TiVGe (P-62m, hexagonal)
functional: revTPSS
largest atomic moment: 0.64 μB
magnetisation: 0.18 T
size of the spin polarisation at Fermi level: 57 %
lead of parallel spins over the best other order: 9 meV per magnetic atom

Mg2MnVO4 (Pmma, orthorhombic), element: V
functional: PBEsol+U+V (U and V by linear response)
band gap by PBEsol+U+V: 2.88 eV

FeMoF6 (C2/m), (001) surface
functional: r²SCAN+U
remark: may be polar
surface energy: 0.62 J/m²

NaMoRe2O6 (P1)
functional: DFT-r2SCAN
density: 8.35 g/cm³
energy above competing phases: 48 meV/atom
cohesive energy: 5.68 eV/atom